DFT-r2SCAN predicts that Al at an interstitial site (Al(i)) in InP (q = +2, spin S = 1/2) has an Al self-force constant (same in all directions) of 7.0 eV/Å².
DFT-r2SCAN predicts that an In atom (bonded to 5 O at 2.11 to 2.30 Å) in indium zinc oxide (amorphous, 2 In per 1 Zn) (pristine structure from quench run 4) (remark: such values missed their lab check, which had only other elements; a learned potential made the glass; the sign means little, as η is near 1) has an indium-115 quadrupolar coupling C_Q of 233 MHz and a quadrupolar asymmetry of 0.96.
DFT-HSE06 gives an O atom (bonded to 2 Zr at 2.01 to 2.25 Å and 1 Hf at 2.08 Å; 2.4 Å from the defect's centre; 3.1 Å into the orthorhombic Hf0.5Zr0.5O2 from the interface) at an O vacancy (charge +2; 4.5 Å into the orthorhombic Hf0.5Zr0.5O2 from the interface) in a stack of o-Hf0.5Zr0.5O2(100) on a-SiO2 (remark: one small model of the interface; the alloy is an ordered stand-in; includes a wider rearrangement of the stack) a ground-state intrinsic atomic orbital (IAO) charge on the oxygen atom of -0.77 e.
transition-state theory on r2SCAN+rVV10 predicts that one N2 molecule in a-GeO2 (at one cell's bottleneck, in a ring of 7 Ge and 7 O atoms, centred 2.38 Å from the nearest atom of the undisturbed glass, closest contact N to O 2.70 Å) (remark: not checked against measurements; a learned potential made the glass; uncertain by an order of magnitude or more; a real film may be far more permeable) has a log_10 of the 25 °C dilute-gas permeability through that cell, expressed in mol s⁻¹ m⁻¹ Pa⁻¹ of -22.9, a log_10 of the 200 °C dilute-gas permeability through that cell, expressed in mol s⁻¹ m⁻¹ Pa⁻¹ of -19.9 and a log_10 of the 400 °C dilute-gas permeability through that cell, expressed in mol s⁻¹ m⁻¹ Pa⁻¹ of -18.3.